Within optB88-vdW//r²SCAN+rVV10, the reaction [C6H5N]H* + Y(MeCp)3 → [C6H5N]Y(MeCp)2* + MeCpH (Y(MeCp)3 = tris(methylcyclopentadienyl)yttrium) at a full inhibitor layer of aniline (bound by aniline → C6H6N* + ½ H2; 4.5 per nm²), less one molecule per cell, on bare TiN(100) (1.78 nm² cell) (remark: not checked against measurements; from a constrained structure, not a true saddle) is found to have an energy of the transition state with respect to the separated reactants of 2.75 eV and an activation energy from the adsorbed state of 3.78 eV.
The reaction [C4H9S]* + Hf(NMe2)4 → NMe2* + [C4H9S]Hf(NMe2)3 (Hf(NMe2)4 = tetrakis(dimethylamido)hafnium) at a full inhibitor layer of butanethiol (bound by BuSH → C4H9S* + ½ H2; 6.1 per nm²), less one molecule per cell, on bare W(110) (1.48 nm² cell, gas at 10 Pa) was studied in transition-state theory on rev-vdW-DF2//r²SCAN+rVV10 (remark: not checked against measurements; from a constrained structure, not a true saddle; the reference layer relaxed to a lower form; with estimated vibrations), where its log10(k/s⁻¹) from the adsorbed state at 250 °C equals -46.2.
Within r²SCAN+rVV10, MoCl5 adsorbed on a-HfO2 with 6.7 F/nm² (lateral cell area: 1.19 nm²) (remark: not checked against measurements; one patch of a glass that a learned potential made; the slab has a lower form) is found to have a non-dissociative adsorption energy (negative if bound) of -1.77 eV.
Within transition-state theory on rev-vdW-DF2//r²SCAN+rVV10, H2 adsorbed on a-TiO2/O-MoH(C5H5)2* with 4.1 OH nm⁻², formed via O-H* + MoCp2H2 → O-MoH(C5H5)2* + H2 (lateral cell area: 1.46 nm²) (remark: not checked against measurements; one patch of a glass that a learned potential made) is found to have an Arrhenius activation energy of molecular desorption at 250 °C of 0.01 eV, a log10[k_des,mol (s⁻¹)] at 150 °C of 12.3, a log10[k_des,mol (s⁻¹)] at 250 °C of 12.3, a log10[k_des,mol (s⁻¹)] at 350 °C of 12.3 and a log10[k_des,mol (s⁻¹)] at 450 °C of 12.3.
Within r²SCAN+rVV10, the reaction Ru(tmm)(CO)3 → Ru(tmm)(CO)2* + CO (Ru(tmm)(CO)3 = tricarbonyl(trimethylenemethane)ruthenium) at a full inhibitor layer of 1,2-ethanedithiol (bound by ethanedithiol + NH2* → C2H5S2* + NH3; 3.4 per nm²), less one molecule per cell, on amorphous Si3N4 with 4.3 NH2 and 4.3 NH per nm² (1.16 nm² cell) (remark: an unconfirmed saddle; one patch of a glass that a learned potential made; the reference layer relaxed to a lower form; the slab has a lower form) is found to have an atoms-in-molecules (AIM) charge of the reacting N atom at the transition state of -1.58 e, an atoms-in-molecules (AIM) charge of the reacting Ru atom at the transition state of 0.83 e and an atoms-in-molecules (AIM) charge of the reacting C atom at the transition state of 1.10 e.
The reaction Ge-H* + MoOCl4 → Ge-(MoOCl4·H)* on Si0.5Ge0.5(100), with OH on each dimer's Si and H on its Ge, on alternate sides of the row (1.22 nm² cell) was studied in r²SCAN+rVV10 (remark: this method missed its lab check on barriers; one random arrangement of the alloy), where its energy of the transition state with respect to the separated reactants equals -0.48 eV.
Within transition-state theory on r²SCAN+rVV10, the reaction RuO4 → RuO3* + O* at a full inhibitor layer of butanoic acid (bound by nPrCOOH → C4H7O2* + ½ H2; 6.3 per nm²) on bare Ru(0001) (1.57 nm² cell, gas at 10 Pa) (remark: not checked against measurements; from a constrained structure, not a true saddle; the adsorbed precursor is ionized, so this holds only at about one per cell; the inhibitors move aside, over an unknown barrier; the rate leaves out the wait in a deeper state, so may be far too fast; the top may be a constrained point on the way into the layer; with estimated vibrations) is found to have a log10 of the pre-exponential factor for the reaction from the adsorbed state in s⁻¹ at 250 °C of 12.1 and a log10(k/s⁻¹) from the adsorbed state at 250 °C of -12.9.
Within rev-vdW-DF2//r²SCAN+rVV10, MoF6 adsorbed on bare Rh(111) surface (lateral cell area: 0.99 nm²) (remark: this method missed its lab check on desorption; its electronic state is in doubt; r2SCAN+rVV10's magnetism here may be an artefact) is found to have a non-dissociative adsorption energy (negative if bound) of -0.88 eV.